HSE06 predicts that Tl2HgSiSe4 (I-42m) has a calculated Eg^dir of 1.469 eV. GW (G0W0@r²SCAN) predicts that Ba2AlTaO6 (Fm-3m) (on the lattice of Sr2AlTaO6) has a calculated Eg^dir of 5.576 eV. HSE06 gives InAl6N7 (R3m) a calculated Eg^dir of 2.530 eV. HSE06 predicts that MgNaAgSnS4 (I-4) has a calculated Eg^dir of 2.585 eV.